CoPt [Pm-3m] by LAK -> N(E) within ~0.2 eV of EF 0.743 states/eV per atom, avg. Fermi velocity vF 4.535 10⁵ m/s, spin polarization near EF -68.23 %, maximum site-projected spin moment 2.310 μ_B [lab value: CoPt (CuAuI type, P4/mmm): ordered moment 1.6 μB (for Co, atomically ordered)]
Al2N4ScY [R-3m] by LDA -> theoretical band-gap energy 0.37 eV
Mg3P2 (trimagnesium diphosphide) [P-3m1] by LDA -> reciprocal of the direction-averaged inverse hole effective mass 0.290 m₀
ordered In0.375Al0.625Sb [Cm], biaxial ε∥ = +2%, (010) plane by GGA-PBEsol -> strain energy per atom 7.424 meV per atom, mean biaxial stress (tension positive) 1.885 GPa
SSb2SeTe [R3m] by PBE+D3(BJ) -> lowest optical phonon frequency at Γ (imaginary shown as negative) 48.70 1/cm
ordered Mg0.5Zn0.5O [C2/m], [010] axis strained by +3%, remaining dimensions unchanged by GGA-PBEsol -> lowest optical phonon frequency at Γ (imaginary shown as negative) 115.0 1/cm, mean high-frequency relative permittivity 4.351, isotropically averaged refractive index n(λ → ∞) 2.086
CHf2N3Nb2 [Pm], under biaxial strain of +1.5% in the (001) plane, other dimensions fixed by r²SCAN -> N(E) within ~0.2 eV of EF 0.253 states/eV per atom, strain energy per atom 10.11 meV per atom, mean biaxial stress (tension positive) 9.479 GPa
ordered W0.5Mo0.5Se2 [P-3m1], -0.5% axial strain in the [11-20] direction by GFN1-xTB (tight binding) -> strain energy per atom 0.224 meV per atom, longitudinal stress in uniaxial tension (+) or compression (−) -0.748 GPa
beta-titanium by LDA (VWN)+SOC -> N(E) within ~0.2 eV of EF 2.171 states/eV per atom, avg. Fermi velocity vF 3.125 10⁵ m/s
AlC2GaMn6 [Fm-3m], AFM, alternating (111) planes by GGA-PBE -> net spin moment 0.00 μ_B/atom
W6FeNi [Pm-3] by GGA-PBE -> N(E) within ~0.2 eV of EF 0.914 states/eV per atom, spin polarization near EF 6.19 %, maximum site-projected spin moment 1.771 μ_B
ordered CdS0.5Se0.5 [Pmc2_1], Pmc21 configuration, 25% heteroatomic pairs by HSEsol (remark: doubtful: it includes the strain energy of another functional's geometry) -> energy relative to the Pm ordering 1.375 meV per atom
BiSb5Te9, sheet, +2% uniaxial strain along a shortest lattice vector by GGA-PBE -> CBM depth below vacuum 4.54 eV
KMnP [P4/nmm], +1.5% biaxial strain in the (001) plane by LDA (remark: not the ground state) -> theoretical band-gap energy 0.00 eV
AlCo8IrTa2 [Cm] by GGA-PBE -> average volume per atom 12.3 Å3/atom
TeS2 (tellurium disulfide) [P4_32_12] by PET-MAD-S 1.6 (machine-learned potential) (remark: without LO-TO splitting) -> highest optical phonon frequency at Γ 352 1/cm
NiPtF6 [R-3], +1.5% biaxial strain in the (0001) plane by LDA (remark: doubtful) -> reciprocal of the direction-averaged inverse hole effective mass 4.643 m₀
Li3SbO4 [Pmn21] by LDA (remark: doubtful: it includes the strain energy of another functional's geometry) -> formation enthalpy -2.05 eV/atom
SnSi4Ge5 [R3m] by MACE-MPA-0 (machine-learned potential) -> modulus of rigidity (Hill average) 34.11 GPa, Young's modulus (Voigt–Reuss–Hill average) 87.83 GPa, single-crystal elastic constant C11 117.7 GPa, single-crystal elastic constant C12 44.40 GPa, single-crystal elastic constant C13 41.92 GPa, single-crystal elastic constant C33 128.2 GPa
ordered HfS0.25Se1.75 [P3m1], under biaxial strain of +2% in the (0001) plane, other dimensions fixed by HSE06@PBE -> theoretical direct band gap 2.270 eV
HfZrO4 [Pc], -2.4% biaxial strain in the (001) plane by GGA-PBEsol -> electron effective mass m* 1.24 m₀
Ba2SnTiO6 [Amm2] by MS2 (remark: doubtful: it includes the strain energy of another functional's geometry) -> formation enthalpy -2.86 eV/atom
CNNbW [P-6m2], in the HfNbCN lattice by WC -> N(E) within ~0.2 eV of EF 0.499 states/eV per atom, avg. Fermi velocity vF 4.563 10⁵ m/s
alpha-beryllium diiodide by PBEsol+D3(BJ) -> theoretical direct band gap 4.273 eV
cubic AgF3Mg by HSE06@PBE -> theoretical direct band gap 4.716 eV
MnCoPt6 [P4/mmm] by MACE-MPA-0 (machine-learned potential) -> formation enthalpy -0.21 eV/atom
AlAs2GaIn2P2 [Pm], Pm configuration, 62% heteroatomic pairs by HSE06@PBE -> theoretical band-gap energy 1.14 eV
zinc-blende CuCl [F-43m], +1.5% biaxial strain in the (110) plane by GW (G0W0@PBE) -> theoretical direct band gap 1.270 eV [lab value: unstrained CuCl (sphalerite, F-43m): band gap 3.4 eV (4.2 K, direct)]
CeB6 (cerium hexaboride) [Pm-3m] by GGA-PBEsol -> lowest optical phonon frequency at Γ (imaginary shown as negative) 177.3 1/cm
FeLaZn2 [P4/mmm] by PET-OMat-S (machine-learned potential) (remark: not the ground state) -> single-crystal elastic constant C44 36.96 GPa, νH 0.372
C2Ge7Pb3 [Cm] by PET-OMAD-S (machine-learned potential) -> average volume per atom 22.4 Å3/atom
MgVF5 [C2/c] by PBE+U -> net spin moment 0.29 μ_B/atom